With DFT-r2SCAN, we obtain for a neutral In vacancy (site 5 of 5) in In5P2As3 (Cm) (30-atom cell) (remark: doubtful: the moment doesn't fit the electron count, so bands are partly filled on this k-mesh) a calculated gap between filled and empty levels of 0.000 eV.

Calculations on a P atom occupying a S lattice site in ordered PbS$_{0.5}$Se$_{0.5}$ (R$\bar{3}$m) (with 25% phosphorus) with DFT-PBEsol yield a calculated gap between filled and empty levels of 0.000 eV.

Calculations on Sb substituting for Si (next to 1 Ge and 3 Si) in Si3Ge5 (Cm) (8.33% Sb) with DFT-r2SCAN yield a calculated gap between filled and empty levels of 0.000 eV.

Calculations on a Sb atom occupying a Ge lattice site (site 1 of 2) in ordered Sn$_{0.5}$Ge$_{0.5}$Te (R3m) (1 of 8 replaced) with LAK yield a calculated gap between filled and empty levels of 0.000 eV.

Calculations on a P atom occupying a S lattice site (site 1 of 7) in Mo2 S7 Te1 W2 (P3m1) (1 of 21 replaced) with DFT (LDA) yield a calculated gap between filled and empty levels of 0.000 eV.

With DFT (LDA), we obtain for an I atom occupying a Te lattice site in ordered SnSe$_{0.5}$Te$_{0.5}$ (R$\bar{3}$m) (with 12.5% iodine) a calculated gap between filled and empty levels of 0.000 eV.

With PBE+D3(BJ), we obtain for a neutral vacant Sn site (next to 1 S and 5 Se) in S3 Se5 Sn2 Zr2 (P1) (supercell of 24 atoms) a calculated gap between filled and empty levels of 0.000 eV.

Calculations on a Zn atom occupying a Cu lattice site (site 2 of 2) in Cu2 O2 Pb1 (C2/c) (with 12.5% zinc) with WC yield a calculated gap between filled and empty levels of 0.000 eV.